Simulation summary

gas-phase ligand exchange CuI + Al(N(CH3)2)3 → Cu(N(CH3)2) + Al(N(CH3)2)2I by collision-limit rate theory on ωB97M-V//ωB97X-D3(BJ) (remark: not checked against measurements; no saddle was found, and the real rate may be far lower; the pair may be trapped as a complex) => log10 per-collision reaction probability (upper bound, 100 °C, high-pressure limit) -15.8, log10 per-collision reaction probability (upper bound, 200 °C, high-pressure limit) -12.1, log10 per-collision reaction probability (upper bound, 300 °C, high-pressure limit) -9.6, log10 per-collision reaction probability (upper bound, 400 °C, high-pressure limit) -7.9